Formula & Symmetry & System & Method & Remark & Isotropic hyperfine coupling constant of ¹⁷⁷Hf [MHz] & Dipolar ¹⁷⁷Hf hyperfine coupling constant T (A∥ = a_iso + 2T) [MHz] \\
\hline
monoclinic HfO2 & P21/c & Sc on Hf's site next to Si on Hf's site, charge -2, spin 1/2, about C1 symmetry, nucleus: Hf with 7 O at 2.03 to 2.25 Å, 3.44 Å from the atom with the most spin & DD-PBE0 on HSE06 geometries & the isotropic part lacks core polarization & 14.6 & 0.98 \\